{"compound": "iridium (100) surface, bare before adsorption, with 6.8 × 10¹⁴ Br atoms/cm² adsorbed", "system": "reaction 1/2 Br2(g) → Br(surface), surface area of 1.18 nm² per cell", "method": "RPBE//r2SCAN+rVV10", "remark": "r2SCAN+rVV10 missed its lab check", "coverage-averaged reaction energy, 0 → this coverage [eV]": -1.39, "mean reaction energy between 3.4 nm⁻² and this coverage [eV]": -1.29}
{"compound": "Si on C's site near the interface of nitrided SiO2 on the polar faces of 4H-SiC", "system": "0.7 Å into the 4H-SiC from interface 1, the Si face, (0001), of 4H-SiC against nitrided SiO2, at a site bonded to 4 Si, Fermi level at the VBM of 4H-SiC, against Si and graphite", "method": "HSE06", "remark": "one site in one model; includes a wider rearrangement of the stack; not checked against measurements", "defect formation energy in charge state +2 [eV]": 1.74, "defect formation energy in charge state +1 [eV]": 1.76, "defect formation energy in charge state 0 [eV]": 3.11}
{"compound": "F/Si(100)-(2×1) (1 ML, one F per dimer atom)", "system": "N atom (bonded to 2 C and Zr, and to Si of the surface) of intact adsorbed Zr(NMe2)4, adsorbate coverage of 0.85 per nm²", "method": "HSE06 ΔSCF on r2SCAN+rVV10 geometries", "remark": "its lab check passed, but had no case like this; at best metastable, as a reacted form is lower", "N 1s core-level binding energy (CLBE, from the surface's pre-adsorption vacuum level, aligned to one measured peak) [eV]": 405.11}
{"compound": "AlTiN2", "space_group": "I41/amd", "system": "P interstitial, P pushes one N aside and takes its lattice position, PH3/H2 atmosphere at 1 bar of each gas, barring compound formation", "method": "r2SCAN", "remark": "not checked against measurements; the small cell strains the interstitial, raising its energy", "log10 of the equilibrium concentration of dissolved P in atoms per host atom at 100 °C": -102.4, "log10 of the equilibrium concentration of dissolved P in atoms per host atom at 400 °C": -56.6, "log10 of the equilibrium concentration of dissolved P in atoms per host atom at 800 °C": -35.2}